formula  space group  case  method  remark  result
TiV  P4/nmm  -  rev-vdW-DF2  -  density of states within about 0.4 eV of the Fermi level 1.580 states/eV per atom
LiBaP  P63/mmc  (11-20) surface, 9.0 Å film  vdW-DF3-opt2  doubtful: it includes the strain energy of another functional's geometry  surface energy 0.84 J/m2
YZrP2  R-3m  (10-10) surface plane, 5.5 Å thick film  r2SCAN+D3(BJ)  -  surface energy 2.24 J/m2
CuHg2GaSe4  I-42m  Sb substituting for Hg, 1 in 8  DFT (r2SCAN)  -  lattice constant a 5.833 Å; lattice constant c 12.21 Å; mean distance from the doped site to its 4 nearest neighbours 2.808 Å; change in volume per atom 1.938 %
Ta4CoP  P4/mcc  carbon on the phosphorus site (CP), 1 out of 4  r2SCAN+rVV10  -  substitution energy 2.47 eV
Rb2VF5  Immm  -  CHGNet 0.3.0 (machine-learned potential)  -  volume 19.3 Å³/atom
B2 WMo  -  niobium on the tungsten site (NbW), 12.5% Nb doping  DFT (r2SCAN)  -  lattice constant a 3.170 Å; mean distance from the doped site to its 8 nearest neighbours 2.755 Å; change in volume per atom 0.637 %
orthorhombic RuB2  -  (110) surface plane, 9.7 Å thick film  BLYP  -  work function 4.76 eV
RuCo2PtAl4  -  (11-20) film, about 8 Å thick ({110} on the underlying cubic axes), with Si for the outermost Al  DFT (r2SCAN)  -  density of states within about 0.2 eV of the Fermi level 0.358 states/eV per atom; spin polarisation near the Fermi level 8.58 %; largest spin moment on one atom 1.412 μB
Eu2MgZnAl6  C222  -  DFT (PBEsol)  -  energy of mixing from EuMgAl3 and EuZnAl3 in the I-4m2 structure 4.065 meV/atom; Poisson's ratio (Hill average) 0.226; longitudinal speed of sound in a polycrystal 5.054 km/s; transverse speed of sound in a polycrystal 3.006 km/s; elastic Debye temperature 360.7 K
PbCuF4  C2/m  (010) surface plane, 5.7 Å thick film  DFT (PBEsol)  doubtful: the cells may differ in a second way, such as a distortion that only some of them made, so their differences needn't come from the stated change  surface energy 0.31 J/m2
TaNb2  I4/mmm  (001) surface plane, 4.9 Å thick film  DFT (PBEsol)  -  density of states within about 0.2 eV of the Fermi level 0.949 states/eV per atom
Sn2Si4C3Ge3  Pm  neutral Si-on-Sn antisite (next to 1 C), 24-atom cell  r2SCAN+rVV10  -  density of states within about 0.4 eV of the Fermi level 0.203 states/eV per atom
C14 Laves phase ScTc2  P63/mmc  (10-10) surface plane, 4.5 Å thick film  DFT (LDA)  -  density of states within about 0.2 eV of the Fermi level 1.396 states/eV per atom
MoPd6Zn  P4/mmm  neutral zinc on the palladium site (ZnPd) (next to 4 Mo and 8 Pd), supercell of 32 atoms  DFT (r2SCAN)  -  mean outward shift of the defect site's first shell of neighbours -0.012 Å; largest shift of a host atom 0.055 Å
VAu  P4/nmm  neutral gold on the vanadium site (Au(V)), in the vanadium-rich limit, using a cell of 32 atoms  hybrid DFT (HSE06)  doubtful: it includes the strain energy of another functional's geometry  formation energy 0.05 eV